r2SCAN gives indium at the silicon position (10-fold site) in PdCuSi2Ge2 in R3m (site fraction 1/8) a density of states within about 0.4 eV of the Fermi energy of 0.305 states/eV per atom.
PBEsol predicts that the (110) surface of B2 CoFe in Pm-3m (11.9 Å film) has an avg. NN distance rNN of 2.391 angstrom, a vertical distance between the film's topmost and bottommost nuclei of 9.962 angstrom and a shortest interatomic distance of 2.324 angstrom.
PBEsol predicts that an atomically thin sheet of YBiO2Cl2 (remark: doubtful: the cell and its end members may not have kept one structure) has a mixing enthalpy ΔH_mix with respect to BiOCl and YOCl in the same 2D structure of 9.127 meV/atom.
PBE+D3(BJ) gives ordered Hf0.5Zr0.5S2 in C2/m an E_f of -1.70 eV atom⁻¹.
r2SCAN predicts that ordered Ta0.75Nb0.25C in Pm-3m has a highest Γ-point phonon frequency of the simulation cell of 605.2 cm⁻¹ and an excess enthalpy over a mechanical mixture of Fm-3m TaC and Fm-3m NbC of -2.028 meV/atom.
PET-OMat-S (machine-learned potential) gives a (010) slab of ordered Mg0.4Zn0.6Te in R3m (6.6-Å-thick slab) an E_surf of 0.26 J/m².
PBEsol predicts that a neutral manganese-on-rhodium antisite defect in intermetallic MnRh2Ti in Fm-3m (simulation box of 32 atoms) has an average outward relaxation of the first-neighbor shell around the defect of -0.056 angstrom and a max. displacement of host atoms of 0.061 angstrom.
PBEsol predicts that the (110) surface of Fe3Al in Fm-3m (4.0 Å film) has a density of states within about 0.2 eV of the Fermi energy of 0.808 states/eV per atom, a spin polarization near the Fermi level of -5.97 % and a maximum atom-resolved spin moment of 2.297 μB.
r2SCAN gives Sn6Ge3PbSi2 in C2 a density of states within about 0.4 eV of the Fermi energy of 0.063 states/eV per atom.
RPBE predicts that a (11-20)-oriented film of intermetallic CoAg (approx. thickness 8 Å, Al instead of the outermost Ag) has a density of states within about 0.2 eV of the Fermi energy of 0.719 states/eV per atom, a spin polarization near the Fermi level of -62.03 % and a maximum atom-resolved spin moment of 1.785 μB.
GLLB-SC gives a (110) slab of chalcopyrite-type zinc germanium phosphide (7.7-Å-thick slab) a calculated direct band gap of 1.823 eV. Experimentally, bulk ZnGeP2 (I-42d) has a smallest direct gap of 2.34 eV (300 K, reflectance spectra).
vdW-DF-C09 gives a (11-20) slab of ordered PbS0.2Se0.4Te0.4 in R3m (8.8-Å-thick slab) an E_vac − E_CBM of 3.77 eV.
LDA gives a (100) slab of indium gallium arsenide (InGa2As3) in Imm2 (8.1-Å-thick slab) an E_vac − E_VBM of 5.12 eV.
PET-MAD-S 1.6 (machine-learned potential) gives La4N3HF2 in Pm an E_f of -2.25 eV atom⁻¹.
LDA gives a (110) slab of L10 CoNi (10.3-Å-thick slab) (remark: doubtful) a spin polarization near the Fermi level of -78.38 %.
PBE0@PBE predicts that a sheet of skippenite (Bi2Se2Te) in R-3m (2 layers) has an E_vac − E_CBM of 4.38 eV.